MgInF3 [Pm-3m] by r²SCAN -> formation energy -2.96 eV/atom
NiTeS [Pmn21] by HSE06 -> theoretical minimum direct energy gap 0.75 eV, theoretical E_g^SOC 0.72 eV
Y2CoNiGe4 [Amm2] by r²SCAN -> interband ε_2 at 0.5 eV 42, interband ε_2 at 0.75 eV 31, interband ε_2 at 1 eV 22, interband ε_2 at 1.25 eV 18, interband ε_2 at 1.5 eV 14, interband ε_2 at 2 eV 14
TiWRh6 [P4/mmm] by r²SCAN -> minimum Rh–Rh interatomic distance 2.68 Å, W–Rh nearest-neighbor distance 2.69 Å, Ti–Rh nearest-neighbor distance 2.70 Å
Au6Zn2In [C2/m] by r²SCAN -> formation energy -0.15 eV/atom
Li5BS4 [Pmmn] by r²SCAN -> theoretical energy band gap 3.66 eV
La2Y2Mg [C2/m] by r²SCAN -> formation energy 0.04 eV/atom
CsZnUS3 [Cmcm] by r2SCAN+rVV10 -> formation energy -1.49 eV/atom
Hf4CoPd [P4/mcc] by r²SCAN -> mean net atomic charge of Hf from Bader analysis 0.89 e, mean net atomic charge of Co from Bader analysis -1.99 e, mean net atomic charge of Pd from Bader analysis -1.59 e
RbLiTlCl3 [P21/m] by r2SCAN+rVV10 -> electron effective mass m_n* (density of states) 1.4 m_e, N_c at 300 K 4e+19 cm⁻³, energy of the next conduction band above the lowest one 0.78 eV, hole effective mass m_p* 8.9 m_e, m_dh* 10 m_e, effective density of states in the valence band at 300 K 8.5e+20 cm⁻³
Nb3V3Pt2 [R32] by r²SCAN -> cell volume per atom 15.7 Å^3/atom
La3CuAu3 [Imm2] by r²SCAN -> V_zz at the Cu nucleus 7.04 ×10²¹ V/m², asymmetry parameter η of the Cu EFG tensor 0.10, magnitude of e²qQ/h at the Cu site 37.5 MHz, highest Cu NQR frequency 18.8 MHz
PbAtF [P4/nmm] by r2SCAN+rVV10 -> effective hole mass parallel to the ab plane 0.85 m_e, hole eff. mass (c direction) 0.72 m_e
CaZnGe [P-6m2] by r²SCAN -> resistivity–mean free path product along the worst axis 79.4 ×10⁻¹⁶ Ω m²
Pb2InNpBr8 [P2/m] by r2SCAN+U -> V_zz at the Pb nucleus -8.65 ×10²¹ V/m², asymmetry parameter η of the Pb EFG tensor 0.41, V_zz at the In nucleus 1.56 ×10²¹ V/m², asymmetry parameter η of the In EFG tensor 0.58, magnitude of e²qQ/h at the In site 29.1 MHz, highest In NQR frequency 4.72 MHz
C10H12MoO2S4 [P-1] by HSE06 -> theoretical energy band gap 1.74 eV
Sc6Si2Bi [Immm] by r²SCAN -> formation energy -0.61 eV/atom
C16H16FN3O4 [P-1] by HSE06 -> theoretical minimum direct energy gap 3.77 eV, theoretical E_g^SOC 3.66 eV
Bi2ZrO5 [Pnma] by r²SCAN -> mean net atomic charge of Bi from Bader analysis 1.92 e, mean net atomic charge of Zr from Bader analysis 2.67 e, mean net atomic charge of O from Bader analysis -1.30 e
FeAt2 [Ibam] by r2SCAN+rVV10 -> Fe 3d electron count per atom (filled states) 6.5, band center ε_3d − E_VBM of occupied Fe states -3.18 eV, At 6p electron count per atom (filled states) 5.3, band center ε_6p − E_VBM of occupied At states -2.54 eV
Zr2Pd2Cu2GaAl [P-4m2] by r²SCAN (remark: metallic, and in good metals electrons carry most of the heat) -> K/μ 4.73, speed of longitudinal sound waves 4.87 km/s, transverse sound velocity 1.98 km/s, Debye sound velocity v_D 2.24 km/s, Θ_D 266 K, minimum phonon thermal conductivity 0.78 W m⁻¹ K⁻¹
K4Cu2SbAs [Amm2] by r2SCAN+rVV10 -> Cu–As nearest-neighbor distance 2.31 Å, Cu–Sb nearest-neighbor distance 2.50 Å, minimum K–K interatomic distance 3.29 Å, K–As nearest-neighbor distance 3.43 Å
C26H38CuN4O8 [P1] by r2SCAN+rVV10 -> cell volume per atom 8.9 Å^3/atom
Zr4PtAu3 [Cm] by r²SCAN -> Zr–Pt nearest-neighbor distance 2.70 Å, Zr–Au nearest-neighbor distance 2.82 Å
Y2Sc3S7 [C2/m] by r²SCAN -> formation energy -2.31 eV/atom
GdZnTl [P63/mmc] by r²SCAN -> average interband ε₂ between 800 and 2500 nm 26
CrPaCl6 [C2/m] by r2SCAN+U+rVV10 -> formation energy -1.84 eV/atom
Sr2LaAg6 [P6/mmm] by r²SCAN -> interband ε_2 at 0.5 eV 56, interband ε_2 at 0.75 eV 30, interband ε_2 at 1 eV 23, interband ε_2 at 1.25 eV 21, interband ε_2 at 1.5 eV 15, interband ε_2 at 2 eV 12
Co4SnSe8 [F-43m], 119Sn Mössbauer spectroscopy by r²SCAN -> Sn Mössbauer isomer shift with respect to CaSnO3 or SnO2 1.95 mm/s, nuclear quadrupole splitting of Sn 0.00 mm/s
Fe2CoPt2 [C2/m] by r²SCAN -> N(E_F) with SOC 0.55 per eV per atom, binding energy per atom relative to free atoms (SOC included) 5.04 eV/atom
TcRu [P-6m2] by r²SCAN -> formation energy -0.07 eV/atom
CsTlPo2 [I4/mcm] by r2SCAN+rVV10 -> mean net atomic charge of Cs from Bader analysis 0.73 e, mean net atomic charge of Tl from Bader analysis 0.34 e, mean net atomic charge of Po from Bader analysis -0.53 e